Computed values

rhombohedral ordered Cd$_{0.5}$Hg$_{0.5}$Se$_{0.5}$S$_{0.5}$ in No. 166, periodic 2/2 multilayer; DFT (r2SCAN); ρ 7.989 g/cm³; average nearest-neighbor distance 2.785 Å; cell parameter a 3.960 Å; unit-cell parameter c 38.94 Å; average bond length from Se to its 6 closest atoms 2.842 Å; average bond length from S to its 6 closest atoms 2.766 Å
rhombohedral In$_2$O$_6$SbSc in No. 146, periodic 1/1 multilayer; OFR2; m$_e$* 4.18 m_0